Calculated properties

With PBEsol+DMFT, we obtain for a neutral Fe vacancy in Ba3RuFe2O9 [P-3m1] (30-atom cell) a largest screened d-shell local moment in the paramagnetic phase of 3.956 μB and a largest instantaneous d-electron local moment of 4.091 μB.

With PBEsol+DMFT, we obtain for a P-for-O substitution (P_O) (next to 3 Ga and 1 Ni) in inverse spinel Ga2NiO4 [Imma] (1 out of 16) (remark: not the ground state) a largest screened d-shell local moment in the paramagnetic phase of 1.882 μB and a largest instantaneous d-electron local moment of 1.914 μB.

Calculations on a Zr-for-In substitution (Zr_In) in CsCl-type InRh [Pm-3m] (12.5% Zr doping) with PBEsol+DMFT yield a largest screened d-shell local moment in the paramagnetic phase of 0.088 μB and a largest instantaneous d-electron local moment of 1.153 μB.

With PBEsol+DMFT, we obtain for a Nb-for-Sc substitution (Nb_Sc) in Ni2P2Sc [P-3m1] (1 out of 6) a largest screened d-shell local moment in the paramagnetic phase of 0.121 μB and a largest instantaneous d-electron local moment of 1.735 μB.

Calculations on AsCoNi [P-62m] with PBEsol+DMFT yield a largest screened d-shell local moment in the paramagnetic phase of 0.277 μB, a largest instantaneous d-electron local moment of 1.431 μB and a quasiparticle mass renormalization of 1.540.

With PBEsol+DMFT, we obtain for a Nb-for-Sc substitution (Nb_Sc) in cubic NSc (1 out of 16) a largest screened d-shell local moment in the paramagnetic phase of 0.081 μB and a largest instantaneous d-electron local moment of 1.528 μB.

With PBEsol+DMFT, we obtain for a C-for-N substitution (C_N) in Mn7N2Pd [P4/mmm] (1 out of 8) a largest screened d-shell local moment in the paramagnetic phase of 3.326 μB and a largest instantaneous d-electron local moment of 3.534 μB.

Calculations on a (11-20) thin film of AgInTi (with a thickness of about 9 Å) with PBEsol+DMFT yield a largest screened d-shell local moment in the paramagnetic phase of 0.555 μB, a largest instantaneous d-electron local moment of 1.773 μB and a quasiparticle mass renormalization of 1.406.

Calculations on the (100) facet of CaMnOS [Cmc21] (9.4 Å thick film) with PBEsol+DMFT (remark: not the ground state) yield a largest screened d-shell local moment in the paramagnetic phase of 4.809 μB and a largest instantaneous d-electron local moment of 4.829 μB.

Calculations on the (100) facet of LaNPRh [P4/nmm] (3.9 Å thick film) with PBEsol+DMFT yield a largest screened d-shell local moment in the paramagnetic phase of 0.007 μB and a largest instantaneous d-electron local moment of 1.153 μB.

With PBEsol+DMFT, we obtain for BMo [Pnma] a largest screened d-shell local moment in the paramagnetic phase of 0.104 μB, a largest instantaneous d-electron local moment of 1.724 μB and a quasiparticle mass renormalization of 1.096.

With PBEsol+DMFT, we obtain for rhombohedral O3V2 a largest screened d-shell local moment in the paramagnetic phase of 1.618 μB, a largest instantaneous d-electron local moment of 2.059 μB and a quasiparticle mass renormalization of 4.866.

With PBEsol+DMFT, we obtain for Ge2LaRu2 [I4/mmm] a largest screened d-shell local moment in the paramagnetic phase of 0.053 μB, a largest instantaneous d-electron local moment of 1.468 μB and a quasiparticle mass renormalization of 1.093.

Calculations on the (101) facet of Nb4NiP [P4/mcc] (3.8 Å thick film) with PBEsol+DMFT yield a largest screened d-shell local moment in the paramagnetic phase of 0.148 μB, a largest instantaneous d-electron local moment of 1.765 μB and a quasiparticle mass renormalization of 1.162.

With PBEsol+DMFT, we obtain for a Si-for-Al substitution (Si_Al) (site 2 of 2) in Al4GeO10Ti [Amm2] (25% Si doping) a largest screened d-shell local moment in the paramagnetic phase of 0.925 μB and a largest instantaneous d-electron local moment of 1.400 μB.

With PBEsol+DMFT, we obtain for neutral antisite Au on the Zn sublattice (Au_Zn) in AuNi2Zn [P4/mmm] (supercell size: 32 atoms) a largest screened d-shell local moment in the paramagnetic phase of 0.259 μB and a largest instantaneous d-electron local moment of 0.981 μB.

Calculations on the (100) facet of NNiSiY [P4/nmm] (7.2 Å thick film) with PBEsol+DMFT yield a largest screened d-shell local moment in the paramagnetic phase of 0.060 μB, a largest instantaneous d-electron local moment of 0.977 μB and a quasiparticle mass renormalization of 1.108.

Calculations on CuH2O6Se2 [P21/c] with PBEsol+DMFT (remark: not the ground state) yield a largest screened d-shell local moment in the paramagnetic phase of 0.922 μB and a largest instantaneous d-electron local moment of 0.969 μB.

Calculations on a Be-for-Ni substitution (Be_Ni) in L12 FeNi3 (1 out of 24) with PBEsol+DMFT yield a largest screened d-shell local moment in the paramagnetic phase of 2.499 μB and a largest instantaneous d-electron local moment of 2.724 μB.

Calculations on IrNb2Ta2 [Fmmm] with PBEsol+DMFT yield a largest screened d-shell local moment in the paramagnetic phase of 0.016 μB, a largest instantaneous d-electron local moment of 1.718 μB and a quasiparticle mass renormalization of 1.041.

Calculations on the (11-20) facet of AlCu2FeO4 [P-3m1] (5.6 Å thick film) with PBEsol+DMFT yield a largest screened d-shell local moment in the paramagnetic phase of 4.735 μB and a largest instantaneous d-electron local moment of 4.760 μB.

Calculations on a Zn-for-Cu substitution (Zn_Cu) in stannite-type CoCu2Se4Sn (1 out of 8) with PBEsol+DMFT yield a largest screened d-shell local moment in the paramagnetic phase of 2.817 μB and a largest instantaneous d-electron local moment of 2.869 μB.

Calculations on As2FeZr [P4/nmm] with PBEsol+DMFT yield a largest screened d-shell local moment in the paramagnetic phase of 0.248 μB and a largest instantaneous d-electron local moment of 1.719 μB.

With PBEsol+DMFT, we obtain for a neutral Al vacancy in MnAlSi [Pnma] (24-atom cell) a largest screened d-shell local moment in the paramagnetic phase of 0.923 μB and a largest instantaneous d-electron local moment of 2.048 μB.